| formula | space group | functional | remark | result |
|---|---|---|---|---|
| Ga3Ag6Ba2 | P-62m, no. 189 | DFT (r2SCAN) | - | bulk modulus 51 GPa |
| PdMgCaGe2 | I-4m2, no. 119 | DFT (r2SCAN) | - | absorption of a small sphere in water (400 to 700 nm) 16 μm²/μm³; absorption of a small sphere in water (700 to 1350 nm) 10 μm²/μm³ |
| ordered CaTe0.75S0.25 | P2/c, no. 13 | r2SCAN+rVV10 | - | formation energy -2.02 eV per atom |
| InSr | Cmcm, no. 63 | DFT (r2SCAN) | metallic, and in good metals electrons carry most of the heat | bulk over shear modulus 1.50; longitudinal sound speed 3.38 km/s; transverse sound speed 2.01 km/s; mean sound speed 2.22 km/s; Debye temperature 202 K; minimum lattice thermal conductivity 0.38 W/(m K) |
| Ca2MgPt2 | Immm | DFT (r2SCAN) | - | formation energy -0.94 eV per atom |
| RuAuF6 | C2/m, no. 12 | r2SCAN+rVV10 | - | formation energy -1.60 eV per atom |
| Al2GaNi9 | P4/mmm, no. 123 | DFT (r2SCAN) | - | quadrupole coupling size (Al) 0.143 MHz; highest NQR line (Al) 0.043 MHz |
| CoNi2Se6 | C2/m, no. 12 | r2SCAN+rVV10 | - | reflectance (450 nm) 54 %; reflectance (550 nm) 51 %; reflectance (633 nm) 51 %; reflectance (650 nm) 51 % |